Co (space group Fm3̄m, #225), close-packed step with a triangular microfacet (type B) between (111) terraces, no reconstruction, monolayer-high, from the (775) vicinal surface with 13.4 Å wide terraces
functional: LDA on rescaled PBEsol geometries
remark: such dipoles came out smaller than the few measured ones
step dipole moment per repeat unit (positive when it reduces the work function): 0.208 D